Calculated properties

When the 193Ir Mössbauer parameters of GaIr₂Ca₂ (space group C2/c) is calculated with r2SCAN, the isomer shift against Ir metal (Ir) is 1.44 mm/s.